When B_Si (site 3 of 3) in trigonal SnSiGe₂ (space group P3m1, no. 156) (1/9 substitution) is calculated with PBE, the unit cell dimension a is 4.126 Å, the lattice parameter c is 20.48 Å, the mean dopant–neighbour distance over the 4 closest atoms is 2.211 Å and the change in cell volume per atom is -2.688 %.